low quartz (silica), complex formed by a hydrogen interstitial and substitutional tin on the silicon site, most stable geometry for each charge state by DD-r²SCAN (remark: depends on the cell's size; not checked against measurements) -> pressure coefficient of the (0/-1) charge transition level with respect to the valence band edge 87 meV/GPa, pressure coefficient of E$_{C}$ − ε(0/-1) 42 meV/GPa